DFT results

YAuIn2 (#123)
functional: DFT (r2SCAN)
EFG Vzz (Au): 3.10 ×10²¹ V/m²
EFG asymmetry parameter η at the Au site: 0.00
absolute value of the nuclear quadrupole coupling constant of gold: 41.0 MHz
highest pure quadrupole resonance frequency of gold: 20.5 MHz

SrIrGa3Al (Pmma)
functional: DFT (r2SCAN)
EFG Vzz (Ir): 4.18 ×10²¹ V/m²
EFG asymmetry parameter η at the Ir site: 0.27

K2HgPu3O12 (P-1)
functional: r2SCAN+U
EFG Vzz (Hg): -58.3 ×10²¹ V/m²
EFG asymmetry parameter η at the Hg site: 0.33
absolute value of the nuclear quadrupole coupling constant of mercury: 546 MHz
highest pure quadrupole resonance frequency of mercury: 278 MHz

RbAuPuS3 (#63)
functional: r2SCAN+rVV10
EFG Vzz (Au): -22.3 ×10²¹ V/m²
EFG asymmetry parameter η at the Au site: 0.27

RhPt3In (Cmcm)
functional: DFT (r2SCAN)
EFG Vzz (Rh): -1.47 ×10²¹ V/m²

Cs4OsO4 (I4/m)
functional: DFT (r2SCAN)
EFG Vzz (Os): 29.2 ×10²¹ V/m²
EFG asymmetry parameter η at the Os site: 0.00

K2OsBr6 (potassium hexabromoosmate(IV)) (#139)
functional: r2SCAN+rVV10
EFG Vzz (Os): 33.2 ×10²¹ V/m²
EFG asymmetry parameter η at the Os site: 0.00

SrIrPdGaSn (#129)
functional: DFT (r2SCAN)
EFG Vzz (Ir): 4.71 ×10²¹ V/m²
EFG asymmetry parameter η at the Ir site: 0.00

Cu5AuGe (#65)
functional: DFT (r2SCAN)
EFG Vzz (Au): 22.6 ×10²¹ V/m²
EFG asymmetry parameter η at the Au site: 0.35
absolute value of the nuclear quadrupole coupling constant of gold: 299 MHz
highest pure quadrupole resonance frequency of gold: 153 MHz

La2AgAuSn2 (#156)
functional: DFT (r2SCAN)
EFG Vzz (Au): 18.3 ×10²¹ V/m²
EFG asymmetry parameter η at the Au site: 0.00
absolute value of the nuclear quadrupole coupling constant of gold: 242 MHz
highest pure quadrupole resonance frequency of gold: 121 MHz

Y2IrPd3In2 (#156)
functional: DFT (r2SCAN)
EFG Vzz (Ir): -4.87 ×10²¹ V/m²
EFG asymmetry parameter η at the Ir site: 0.00
absolute value of the nuclear quadrupole coupling constant of iridium: 96.2 MHz
highest pure quadrupole resonance frequency of iridium: 48.1 MHz

Ta2AuC (#194)
functional: DFT (r2SCAN)
EFG Vzz (Au): -42.6 ×10²¹ V/m²
EFG asymmetry parameter η at the Au site: 0.00

La6Ni2Ir (#14)
functional: DFT (r2SCAN)
EFG Vzz (Ir): 11.2 ×10²¹ V/m²
EFG asymmetry parameter η at the Ir site: 0.49

Ag2HgGeF8 (#10)
functional: DFT (r2SCAN)
EFG Vzz (Hg): -42.8 ×10²¹ V/m²
EFG asymmetry parameter η at the Hg site: 0.67
absolute value of the nuclear quadrupole coupling constant of mercury: 400 MHz
highest pure quadrupole resonance frequency of mercury: 215 MHz

Y3RhPt2ZnIn2 (#38)
functional: DFT (r2SCAN)
EFG Vzz (Pt): 32.6 ×10²¹ V/m²
EFG asymmetry parameter η at the Pt site: 0.20

Au6In (#148)
functional: DFT (r2SCAN)
EFG Vzz (Au): -5.88 ×10²¹ V/m²
EFG asymmetry parameter η at the Au site: 0.86
absolute value of the nuclear quadrupole coupling constant of gold: 77.7 MHz
highest pure quadrupole resonance frequency of gold: 43.4 MHz

CrNi6Pt2 (#12)
functional: DFT (r2SCAN)
EFG Vzz (Pt): -6.03 ×10²¹ V/m²
EFG asymmetry parameter η at the Pt site: 0.57

Nb12IrIn3 (#47)
functional: DFT (r2SCAN)
EFG Vzz (Ir): 2.68 ×10²¹ V/m²
EFG asymmetry parameter η at the Ir site: 0.08
absolute value of the nuclear quadrupole coupling constant of iridium: 52.8 MHz
highest pure quadrupole resonance frequency of iridium: 26.4 MHz

Rh4PdPt2 (#166)
functional: DFT (r2SCAN)
EFG Vzz (Pt): 4.20 ×10²¹ V/m²
EFG asymmetry parameter η at the Pt site: 0.00

Sc4Ir2Ag (#166)
functional: DFT (r2SCAN)
EFG Vzz (Ir): 3.99 ×10²¹ V/m²
EFG asymmetry parameter η at the Ir site: 0.00
absolute value of the nuclear quadrupole coupling constant of iridium: 78.7 MHz
highest pure quadrupole resonance frequency of iridium: 39.3 MHz

SmOs2Si2 (#139)
functional: DFT (r2SCAN)
EFG Vzz (Os): 18.2 ×10²¹ V/m²
EFG asymmetry parameter η at the Os site: 0.00
absolute value of the nuclear quadrupole coupling constant of osmium: 379 MHz
highest pure quadrupole resonance frequency of osmium: 189 MHz

PuRhIrGe2 (#119)
functional: DFT (r2SCAN)
EFG Vzz (Rh): -1.99 ×10²¹ V/m²
EFG asymmetry parameter η at the Rh site: 0.17
EFG Vzz (Ir): -3.45 ×10²¹ V/m²
EFG asymmetry parameter η at the Ir site: 0.06
absolute value of the nuclear quadrupole coupling constant of iridium: 68.1 MHz
highest pure quadrupole resonance frequency of iridium: 34.1 MHz

NiRhPtAl (I-4m2)
functional: DFT (r2SCAN)
EFG Vzz (Pt): 15.4 ×10²¹ V/m²
EFG asymmetry parameter η at the Pt site: 0.00

LaPd2Au4 (I4/mmm)
functional: DFT (r2SCAN)
EFG Vzz (La): 1.28 ×10²¹ V/m²
EFG asymmetry parameter η at the La site: 0.00
absolute value of the nuclear quadrupole coupling constant of lanthanum: 6.37 MHz
highest pure quadrupole resonance frequency of lanthanum: 1.36 MHz